Calculated properties

Crystal	Space group	System	Functional	Strong-absorption onset (α = 10 μm⁻¹) [eV]	Reflectivity at 589 nm [%]	Real part of the complex refractive index at 589 nm	Extinction coefficient at 589 nm	Real part of the complex refractive index at 193 nm	Extinction coefficient at 193 nm
ordered Mg0.5Cd0.5Se	Amm2	biaxially strained by +1% in the (100) plane, cell otherwise fixed	DD-r2SCANH	3.960	14.63	2.239	0.000	2.633	1.151
Sr3MoO6	C2/m	at 20 GPa	r2SCAN	3.347	16.37	2.359	0.000	1.558	0.143